DFT results

With r2SCAN meta-GGA, we obtain for a Ga dopant on a Si site (GaSi) in GeSiCSn [#26] (1 in 8) a substitutional energy of 0.39 eV. Calculations on a Ni dopant on a Si site (NiSi) in A15 trimolybdenum silicide (1 in 8) with PET-OMat-S (machine-learned potential) yield a substitutional energy of 0.84 eV. Calculations on a Te dopant on a S site (TeS) (next to 1 Mo and 2 Nb) in a sheet of NbMoS2Se2 (1 in 12) with HSE06 hybrid DFT (remark: doubtful: it includes the strain energy of another functional's geometry) yield a substitutional energy of 0.78 eV. Calculations on a Sc dopant on a Ti site (Sc_Ti) in TiV5Pd2 [#115] (1 in 4) with r2SCAN+SOC yield a substitutional energy of 0.71 eV. With r2SCAN+rVV10, we obtain for a Pt dopant on a Ni site (PtNi) in Sc4Ni2ZnGa [#166] (1 in 8) a substitutional energy of -1.83 eV. Calculations on an In dopant on a Mo site (InMo) in Cs2MoBr6 [#225] (1 in 4) with DFT (PBEsol) yield a substitutional energy of -0.79 eV. Calculations on a Sc dopant on a Nb site (ScNb) in Nb2Mo2C3 [#12] (1 in 8) with r2SCAN meta-GGA yield a substitutional energy of -1.00 eV. With rev-vdW-DF2, we obtain for Sb substituting for Se (site 2 of 8) in Hf2ZrSnSe8 [P3m1] (1 in 24) (remark: doubtful: it includes the strain energy of another functional's geometry) a substitutional energy of 2.27 eV. With r2SCAN-L, we obtain for a Sn dopant on a Si site (SnSi) in ditantalum silicide [#140] (1 in 8) a substitutional energy of 3.06 eV. Calculations on a Te dopant on a Ga site (TeGa) (site 1 of 2) in hexagonal gallium(III) sulfide (1 in 12) with r2SCAN meta-GGA yield a substitutional energy of 3.37 eV. Calculations on a S dopant on an O site (SO) in AuO [#88] (1 in 16) with r2SCAN+D3(BJ)-ATM (remark: doubtful: it includes the strain energy of another functional's geometry) yield a substitutional energy of 0.13 eV. Calculations on a Ga dopant on a Si site (GaSi) in Ag2ZnSiTe4 [#121] (1 in 5) with DFT (PBEsol) (remark: doubtful) yield a substitutional energy of -0.70 eV. Calculations on a Ge dopant on an In site (GeIn) (site 1 of 2) in ScIn4GaN6 [#143] (1 in 12) with DFT-LDA (remark: doubtful: it includes the strain energy of another functional's geometry) yield a substitutional energy of -0.38 eV. Calculations on a Hf dopant on a Ti site (HfTi) in CuTi2Te4 [#141] (1 in 8) with HSE06 hybrid DFT (remark: doubtful: it includes the strain energy of another functional's geometry) yield a substitutional energy of -1.02 eV. Calculations on a Cl dopant on a Br site (ClBr) (site 2 of 2) in CaHBr2 [#2] (1 in 16) with HSE06 hybrid DFT yield a substitutional energy of -0.41 eV. With PET-MAD-S 1.6 (machine-learned potential), we obtain for Hf substituting for Ti in TiPtGa [P63/mmc] (1 in 12) a substitutional energy of -0.05 eV. Calculations on a Mn dopant on a Pt site (MnPt) in platinum pernitride [#205] (1 in 16) with r2SCAN meta-GGA yield a substitutional energy of -1.34 eV. With r2SCAN meta-GGA, we obtain for a S dopant on an As site (SAs) in ordered RbSr0.5Ca0.5As [#115] (1 in 8) a substitutional energy of -0.59 eV. With GAM, we obtain for a Ni dopant on a Hg site (NiHg) in stannite Cu2HgGeS4 [#121] (1 in 4) (remark: doubtful: it includes the strain energy of another functional's geometry) a substitutional energy of 0.12 eV. With rev-vdW-DF2, we obtain for Ge substituting for Nb in WC-type NbN [P-6m2] (1 in 18) (remark: doubtful: it includes the strain energy of another functional's geometry) a substitutional energy of 4.62 eV. With HSE06 hybrid DFT, we obtain for a Ga dopant on a Pt site (GaPt) (site 3 of 3) in Pt5Au [#123] (1 in 20) a substitutional energy of -2.35 eV. Calculations on an As dopant on a N site (AsN) (site 1 of 4) in Sr2TaN3 [#15] (1 in 12) with r2SCAN meta-GGA yield a substitutional energy of 1.61 eV. Calculations on a Li dopant on a Cu site (LiCu) in Ag5Cu [#38] (1 in 6) with r2SCAN meta-GGA yield a substitutional energy of -0.82 eV. Calculations on a Zr dopant on a Ta site (ZrTa) in TiSi3TaC5 [#156] (1 in 4) with r2SCAN meta-GGA yield a substitutional energy of 0.03 eV. Calculations on Bi substituting for Sn in NbSnS2Se2 [P-3m1] (1 in 4) with SCAN+rVV10 (remark: doubtful: it includes the strain energy of another functional's geometry) yield a substitutional energy of 1.61 eV. With PET-OMat-S (machine-learned potential), we obtain for a Fe dopant on a Cu site (FeCu) in Hf4PdCu [#65] (1 in 6) a substitutional energy of 0.16 eV. Calculations on a Se dopant on an As site (SeAs) in Cs2In2As2O [#12] (1 in 8) with DFT (PBEsol) (remark: doubtful: the k-mesh, or the interpolation on it, may be too coarse) yield a substitutional energy of -0.52 eV. With DFT (PBEsol), we obtain for Zr substituting for Ta (site 5 of 5) in Ta5C2N3 [Cm] (1 in 15) a substitutional energy of 0.32 eV. With SevenNet-0 (machine-learned potential), we obtain for a Se dopant on a S site (SeS) (site 2 of 2) in Cu2HgSnS3Te [#8] (1 in 12) a substitutional energy of -0.04 eV. With HSE06 hybrid DFT, we obtain for a Pb dopant on a Sn site (PbSn) in ordered Sn0.25Ge0.375Si0.375 [#38] (1 in 8) (remark: doubtful: it includes the strain energy of another functional's geometry) a substitutional energy of 0.67 eV. With rMS-RPBEl, we obtain for Na substituting for Ta (13-fold site) in Ta2Se [P4/nmm] (1 in 16) (remark: doubtful: it includes the strain energy of another functional's geometry) a substitutional energy of 0.83 eV. Calculations on a Ni dopant on a Li site (NiLi) in antifluorite lithium oxide (1 in 32) with r2SCAN meta-GGA (remark: doubtful: the run may have ended in a false, metastable or unconverged electronic or spin state) yield a substitutional energy of 4.33 eV.